Simulation summary

| Formula | Space group | Case | Theory | Remark | Result |
|---|---|---|---|---|---|
| hydrolytic cleavage of the silicon–germanium bond of the SiGe model compound Si(GeH3)2(OH)-GeH3 by H3O⁺ in aqueous acid | - | 3 extra explicit H2O, [etchant] = 1 M, associative alternative to the lowest pathway found | r2SCAN-D4/SMD//B3LYP-D4 | this method missed its lab check; probably too high, as the hydronium must stay beside the bond; ωB97M-V's barriers for Ge and SiGe are far above those from measured etch rates | Gibbs free energy barrier at 25 °C (largest rise from the reactants or any preceding minimum) 146.4 kJ mol⁻¹ |
| baddeleyite (ZrO2) | - | (C_O + Mg_Zr) complex, lowest formation energy configuration for each q | DD-r2SCAN | the supercell may bias an open shell's anisotropy; not checked against measurements | lowest eigenvalue of the elastic dipole tensor in charge state 0 (positive for lattice expansion) -5.4 eV; intermediate eigenvalue of the elastic dipole tensor in charge state 0 (positive for lattice expansion) 0.9 eV; maximum eigenvalue of the elastic dipole tensor P_ij for q = 0 (positive = expansive) 7.4 eV |
| amorphous multicomponent oxide with In, Ga and Zn cations in a mole ratio of 1:1:4 | - | mean spectrum of 8 random O atoms, defect-free, melt-quenched sample 6, broadened by 1 eV, energy scale aligned to the experimental peak of ZnO | r2SCAN with a full core hole | not checked against measurements; a learned potential made the glass | σ_peak of the O K-edge absorption (single peak) 1.01 Mb |
| TaBr5* + H* → TaBr4* + HBr* on Si-terminated TaSi2(10-12) with a H precoverage of 13.8 per nm² | - | supercell area of 1.53 nm² | optB88-vdW//rev-vdW-DF2 | the same calculation in rev-vdW-DF2 missed its lab check on clean surfaces' barriers; the barrier may be too high, as the path starts above the reactants' lowest state; the layer rearranges into a higher form than its reference, and a lower one may exist; it binds differently on the clean surface | ΔE_TS relative to the clean surface (gas-phase reference for both) 1.35 eV |
| H loss from SiH2I2* to give SiHI2* and H* on the Si-terminated (110) facet of Mo3Si already carrying 5.9 I adatoms per nm² | - | supercell area of 1.35 nm² | r2SCAN+rVV10//rev-vdW-DF2 | the same calculation in rev-vdW-DF2 missed its lab check on clean surfaces' barriers; the layer rearranges into a higher form than its reference, and a lower one may exist; it binds differently on the clean surface | ΔE_TS relative to the clean surface (gas-phase reference for both) 2.53 eV |
| S diffusion along the coincidence interface of Cu(111) with Al-terminated wurtzite AlN(0001) | - | 13:9 coincidence cell, rotation angle 13.9°, AlN strained by -2.2% and -2.2% | r2SCAN | this method missed its lab check; an idealized interface | S–V pair migration energy along [-101] (Cu sites) 1.24 eV; S–V pair migration energy along [1-21] (Cu sites) 1.24 eV; activation energy for migration of the S interstitial or interstitialcy along [-101] 0.53 eV; activation energy for migration of the S interstitial or interstitialcy along [1-21] 0.53 eV |
| cubic BAs | F-43m | vacancy of B next to interstitial H, charge -2, nearly C3v symmetry, local vibrational mode: the only one, mainly a stretch of As-H | RPBE at r2SCAN's lattice | the structure may be metastable in r2SCAN; may depend on the cell's size and k-points | harmonic vibrational frequency 1928 cm-1 |
| pristine tungsten (110) substrate | - | C atom (bonded to 2 H and C, and to 3 W of the surface) of intact adsorbed C2H4, coverage 0.88 × 10¹⁴ cm⁻² | PBEsol ΔSCF on r2SCAN+rVV10 geometries | its lab check passed, but had no case like this | BE(C 1s) relative to the Fermi edge with single-line experimental calibration 284.71 eV |
| tetragonal SrTiO3 | I4/mcm, no. 140 | Cd_Ti, charge -1, spin 1/2, about C1 symmetry, nucleus: O with 1 Ti at 1.79 Å, 1 Cd at 2.15 Å and 4 Sr at 2.62 to 2.99 Å, 4.87 Å from the atom with the most spin | HSE06 | this charge is never the stable one; some of the distortion may be the host's own | site-projected net spin of p character (PAW sphere) 0.010 electrons |
| 4H-SiC | - | (S_C + N_i) complex, 4H host, defect with charge -1 and Cs point-group symmetry | RPBE at r2SCAN's lattice | - | average distance between the defect N atom and 4 neighboring Si atoms 1.786 Å |
| monoclinic ZrO2(010) between TiN(001) electrodes with 5.5 more O per nm² | - | Ti atom (bonded to 1 H at 1.75 Å and 6 N at 2.12 to 2.27 Å; bonded to the added H; 4.3 Å into the electrode from the electrode's outer plane) at interstitial H (3.3 Å into the electrode from the electrode's outer plane) in a stack | LAK ΔSCF on r2SCAN geometries | atoms' shifts narrowly missed their lab check; one small model of the interface; a lower structure may be missing | E_B(Ti 2p, with defect) − E_B(Ti 2p, same atom without defect) -0.01 eV |
| underdense amorphous InGaZnO4 of density 5.53 g/cm³ | - | In atom (bonded to 6 O; 3.68 Å from the defect) at an O vacancy holding two H (charge 0; as two H on metals; the missing O was bonded to 3 In and 1 Ga; nearest metals Ga at 1.9 Å, In at 2.3 Å, In at 2.4 Å, In at 2.8 Å and Zn at 3.3 Å) | r2SCAN | such values missed their lab check, which had only other elements; a learned potential made the glass; includes a lasting rearrangement of the glass | ¹¹⁵In nuclear quadrupole coupling constant (C_Q) -202 MHz; η (EFG) 0.54 |
| interstitial F in amorphous Ga-Zn oxide (Ga:Zn = 1:2) | - | mean over 8 sites with 3 Zn around the defect's anion | HSE06 | a learned potential made the glass; not checked against measurements; a lower hop is often missed; one hop doesn't show how mobile it is | lowest energy barrier for one F jump between sites at charge state -1 0.81 eV |
| 3-atom Fe nanocluster on the (101) face of α-cristobalite SiO2 carrying 2.4 Me3SiO groups/nm² and 2.4 OH groups/nm² | - | most stable configuration found, no reaction with the surface | rev-vdW-DF2 | the same calculation in r2SCAN+rVV10 missed its lab check; may include a change of the surface itself; an atom lies within the surface; rests on an intact structure that is metastable against reacting with the surface | island binding energy per atom with respect to well-separated adatoms (> 0 if bound) 1.52 eV; energy cost of splitting off one atom as an isolated adatom 2.29 eV; formation energy per atom relative to the bulk metal 2.94 eV; mean adsorption energy per atom relative to free atoms (positive = exothermic) 2.09 eV |
| the (11-26)[1-100] symmetric tilt grain boundary in hcp Hf | - | - | r2SCAN | not checked against measurements; a lower structure may exist | work of separation 3.47 J/m^2 |
| (0001) face of beta-Si3N4 carrying 6.0 NH2 sites and 6.0 NH sites per nm² | - | band of the antisymmetric N-H stretch of NH2 bonded to Si (one mode per cell) at the reacting site after the step N-H* + HfI4 → N-HfI3* + HI, 1.5 nm² surface cell | rev-vdW-DF2 | not checked against measurements; the product may have lower forms | IR band intensity per simulation cell (electric field along the surface normal) 1.2 km/mol |